Computed values

Calculations on Hf4C3As [#194] with DFT (r2SCAN) yield a states at Fermi level with spin-orbit coupling of 0.20 per eV per atom. Calculations on NbMo2Te2Se4 [#156] with r²SCAN+rVV10 yield a states at Fermi level with spin-orbit coupling of 0.23 per eV per atom. With DFT (r2SCAN), we obtain for intermetallic ScMgPt2Ga4 [#38] a states at Fermi level with spin-orbit coupling of 0.34 per eV per atom. Calculations on Sc2CoPt [P4/mmm] with DFT (r2SCAN) yield a states at Fermi level with spin-orbit coupling of 0.40 per eV per atom and a cohesive energy with spin-orbit coupling of 5.28 eV/atom. Calculations on CaAgAuSn [F-43m] with DFT (r2SCAN) yield a states at Fermi level with spin-orbit coupling of 0.27 per eV per atom. Calculations on intermetallic Hf3Zr2Mn [#65] with DFT (r2SCAN) yield a states at Fermi level with spin-orbit coupling of 0.53 per eV per atom and a cohesive energy with spin-orbit coupling of 5.39 eV/atom. With r²SCAN+rVV10, we obtain for Ba2IrAuN [P4/mmm] a states at Fermi level with spin-orbit coupling of 0.37 per eV per atom. Calculations on intermetallic CrRh5Pt2 [#139] with DFT (r2SCAN) yield a states at Fermi level with spin-orbit coupling of 0.98 per eV per atom and a cohesive energy with spin-orbit coupling of 5.13 eV/atom. Calculations on Hf3Al3C [Fd-3m] with DFT (r2SCAN) yield a states at Fermi level with spin-orbit coupling of 0.66 per eV per atom and a cohesive energy with spin-orbit coupling of 5.80 eV/atom. With DFT (r2SCAN), we obtain for Ba2Pt3AgGe4 (barium platinum silver germanide) [#115] a states at Fermi level with spin-orbit coupling of 0.50 per eV per atom. With DFT (r2SCAN), we obtain for Ba2PdPt3Al4 [P-4m2] a states at Fermi level with spin-orbit coupling of 0.54 per eV per atom. With DFT (r2SCAN), we obtain for La2Rh6SnB (lanthanum rhodium tin boride) [#166] a states at Fermi level with spin-orbit coupling of 0.63 per eV per atom. With DFT (r2SCAN), we obtain for Ca2Pd4AlSn3 [P-4m2] a states at Fermi level with spin-orbit coupling of 0.51 per eV per atom. Calculations on Y2Pt4InGe3 (yttrium platinum indium germanide) [#115] with DFT (r2SCAN) yield a states at Fermi level with spin-orbit coupling of 0.53 per eV per atom. With DFT (r2SCAN), we obtain for ordered Ta2.5Nb0.5Sb [#115] a states at Fermi level with spin-orbit coupling of 0.26 per eV per atom. With r²SCAN+rVV10, we obtain for VRuBi [P4/nmm] a states at Fermi level with spin-orbit coupling of 0.50 per eV per atom.